DFT results

Q: What does r2SCAN+U give for Ni2Y2O5 (space group Pna21)?
A: The magnetization M is 0.00 μ_B/atom.

Task: estimate the r2SCAN+U result for Ba2MnF7 (space group C2/c).
Answer: magnetization M 0.00 μ_B/atom

Q: What does r²SCAN give for Ru3ScGe (space group Pnma)?
A: The magnetization M is 0.00 μ_B/atom.

Q: What does r²SCAN give for RuCo5Y4 (space group C2)?
A: The magnetization M is 0.00 μ_B/atom.

Task: estimate the r²SCAN result for CoCuBa2N2 (space group P21/c) (remark: the magnetic order is undecided).
Answer: magnetization M 0.00 μ_B/atom

Q: What does HSE give for Ir3TaCu2S8 (space group I-42m)?
A: The magnetization M is 0.00 μ_B/atom.

Q: What does r²SCAN give for Zr7C2 (space group C2/m)?
A: The magnetization M is 0.00 μ_B/atom.

Task: estimate the r2SCAN+U result for YMnO5B (space group C2/m).
Answer: magnetization M 0.00 μ_B/atom

Task: estimate the r²SCAN result for TiY2BaO6 (space group Cmc21).
Answer: magnetization M 0.00 μ_B/atom

Task: estimate the r²SCAN result for BaO (space group Amm2).
Answer: magnetization M 0.00 μ_B/atom

Task: estimate the r²SCAN result for NaZnBi6 (space group C2/m).
Answer: magnetization M 0.00 μ_B/atom

Task: estimate the r2SCAN+U result for MnBeO2 (space group Pna21).
Answer: magnetization M 0.00 μ_B/atom

Q: What does r²SCAN give for AgAlO2 (space group P63/mmc)?
A: The magnetization M is 0.00 μ_B/atom.

Q: What does r²SCAN give for Sc3Sr3Sb4 (space group C2/m) (remark: the magnetic order is undecided)?
A: The magnetization M is 0.28 μ_B/atom.

Task: estimate the r2SCAN+rVV10 result for Au2AgTiP5 (space group Pm).
Answer: magnetization M 0.00 μ_B/atom

Task: estimate the r²SCAN result for YRuVO6 (space group Cccm).
Answer: magnetization M 0.13 μ_B/atom